Simulation summary

- β-ZrF₄(100) plus one ZrF₄ formula unit, reaction Zr(NH3)* + NH3(g) → Zr(NH3)2* at the added Zr atom (originally bonded to 6 F), A = 1.54 nm² per surface cell: ωB97M-V//r2SCAN+rVV10 (remark: not checked against measurements) reaction energy of ligand uptake -1.53 eV
- fluorinated α-Al₂O₃ (0001) surface with an F coverage of 15.3 nm⁻², reaction Al* + F* + H2(g) → AlH* + HF(g) at a top Al atom (originally bonded to 3 O and 3 F), A = 1.37 nm² per surface cell: HSE06-D3(BJ)//r2SCAN+rVV10 (remark: not checked against measurements) reaction energy of ligand uptake 1.92 eV
- amorphous-phase HfO₂, θ(F) = 6.7 nm⁻², reaction Hf* + F* + Si(CH3)3(OCH3)(g) → Hf(OCH3)* + SiF(CH3)3(g) at a top Hf atom (originally bonded to 5 F and 1 O), A = 1.19 nm² per surface cell: rev-vdW-DF2//r2SCAN+rVV10 (remark: not checked against measurements; one patch of a glass that a learned potential made; the surface is metastable, as it has a lower form) reaction energy of ligand uptake -0.49 eV
- α-AlF₃(011̄2) at its fivefold-coordinated site, reaction Al(C2H5)* + F* + C2H6(g) → Al(C2H5)2* + HF(g) at a top Al atom (originally bonded to 5 F), A = 1.92 nm² per surface cell: r2SCAN+rVV10 (remark: not checked against measurements; a state may be metastable) reaction energy of ligand uptake 4.11 eV
- fluorinated wurtzite ZnO(10-10), with 11.9 F per nm², reaction Zn* + pyridine(g) → Zn(py)* (py = pyridine) at a top Zn atom (originally bonded to 4 F and 1 O), 1.34 nm² cell: HSE06-D3(BJ)//r2SCAN+rVV10 (remark: not checked against measurements; a state may be metastable; the surface is metastable, as it has a lower form) reaction energy of ligand uptake -1.13 eV
- fluorinated m-ZrO₂(1̄11) with 18.0 F/nm², reaction Zr(acac)2* + F* + Hacac(g) → Zr(acac)3* + HF(g) at a top Zr atom (originally bonded to already come out onto the surface, 6.4 Å from its site, and has 6 F), restructured surface, 1.33 nm² supercell: HSE06-D3(BJ)//r2SCAN+rVV10 (remark: not checked against measurements; crowded by its periodic images; includes a rearrangement of the surface; the surface has many rebuilt forms, and lower ones may exist; the surface is metastable, as it has a lower form) reaction energy of ligand uptake 0.10 eV